With r2SCAN meta-GGA, we obtain for Cr on Bi's site in Aurivillius-phase SrBi2Ta2O9 (space group Cmc21) a chromium Bader net charge at a total defect charge of +3 of 2.18 e, a chromium Bader net charge at a total defect charge of 0 of 1.86 e and a chromium Bader net charge at a total defect charge of -1 of 1.44 e.